DFT results

ordered In0.5Ga0.5P [Cm] | HSE | V/N 22.9 Å³/atom